Calculated properties

Calculations on As_Se (5-fold site) in MnSe (manganese monoselenide) (space group Amm2) (on 1 of 12 sublattice sites) with PET-OMat-S (machine-learned potential) yield a ΔE_sub of 0.74 eV. Calculations on a sheet of Mo2SeTe3 (space group C2/m) (1 layer) with HSE yield a calculated lowest direct band-gap energy E_dir of 1.588 eV. With GGA-PBEsol, we obtain for neutral V_P (next to 4 Ga) in ordered Ga₀.₇₅Al₀.₂₅P (space group I2₁2₁2₁) (32-atom cell, chemical potentials of the pure elements) an energy of formation of 3.40 eV. Calculations on CuSr₂Si₂O₇ (space group P4̄2₁m) with r2SCAN+D4 yield a highest spin moment of any atom of 0.708 μB. Calculations on Cu₄Sr₄Sb₃As (space group I4mm) with HSE yield a calculated energy gap of 0.00 eV. With r²SCAN, we obtain for Ni₃B (trinickel boride) (space group I4̄2m) a formation energy from the elements of -0.20 eV per atom. Measurements on Ni3B (orthorhombic, Pnma) find a formation enthalpy of -88.9 kJ/mol (298 K). With r²SCAN, we obtain for Ta₄Ir₄Al₇Pb intermetallic (space group Fmm2) (dopants close together) a mean density of states in a window of roughly ±0.4 eV centred on EF of 0.320 states/eV per atom. With mBEEF, we obtain for neutral V_Ag (next to 10 Ag and 2 Cr) in CrAg₈ intermetallic (space group I4/mmm) (27-atom host supercell) (remark: doubtful) a spin polarisation in the vicinity of the Fermi level of -9.15 %.